Formula & Symmetry & Theory & Remark & ΔE$_{mix}$ vs. P2/m Ba$_2$CaSnSe$_4$ and P2/m Ba$_2$CaSnS$_4$ [meV atom⁻¹] \\
\hline
Ba$_2$CaS$_3$SeSn & Pm & DFT-PBEsol & doubtful: the cell and its end members may not have kept one structure & 6.217 \\
Ba2CaSnSe2S2 & P2/m & DFT-PBEsol & doubtful: the cell and its end members may not have kept one structure & 15.80 \\